Computed values

Q: What does r2SCAN give for La2Rh3CuGa4 (P-4m2)?
A: The ρ is 8.22 g/cc.

Task: estimate the r2SCAN+U result for monoclinic Ga<sub>2</sub>TiF<sub>8</sub> (C2/m) (remark: elastically unstable).
Answer: ρ 3.86 g/cc

Q: What does r2SCAN give for tetragonal GdCu<sub>2</sub>Sn<sub>2</sub> (P4/nmm)?
A: The ρ is 8.49 g/cc.

Task: estimate the r2SCAN result for cubic TiFeRhIn (F-43m).
Answer: ρ 8.81 g/cc

Q: What does r2SCAN+U give for tetragonal Mn<sub>5</sub>Si<sub>3</sub>O<sub>12</sub> (I4<sub>1</sub>/a)?
A: The ρ is 4.41 g/cc.

Q: What does r2SCAN give for La5AgSi2 (I4/mcm)?
A: The ρ is 5.96 g/cc.

Q: What does r2SCAN give for monoclinic SrCuAsSe<sub>3</sub> (P2<sub>1</sub>/m)?
A: The ρ is 5.39 g/cc.

Task: estimate the r2SCAN result for Pd5CuZn4 (P4/mmm) (remark: elastically unstable).
Answer: ρ 10.3 g/cc

Q: What does r2SCAN+U give for triclinic Sr<sub>4</sub>Fe<sub>2</sub>WMoO<sub>12</sub> (P-1)?
A: The ρ is 6.23 g/cc.

Q: What does r2SCAN+U give for monoclinic CaCrSi<sub>2</sub>O<sub>6</sub> (C2/c) (remark: elastically unstable)?
A: The ρ is 3.51 g/cc.

Q: What does r2SCAN give for Ba3Au (Pnma) (remark: elastically unstable)?
A: The ρ is 5.22 g/cc.

Task: estimate the r2SCAN result for Sc2Mg3Hf2 (Cmmm) (remark: elastically unstable).
Answer: ρ 5.27 g/cc